First-principles data

When Bi2YLa3 (space group P-4m2, no. 115) is calculated with r2SCAN+rVV10, the calculated band gap with SOC is 0.00 eV.
We ran r²SCAN on Yb2Ge (space group Pnma, no. 62) and found that its shear modulus of elasticity is 22.3 GPa, its tensile modulus is 57.1 GPa, its Poisson ratio (ν) is 0.28, its mass density is 9.01 g/cc, its bulk modulus is 39.3 GPa and its universal anisotropy index (5G_V/G_R + K_V/K_R − 6) is 1.7.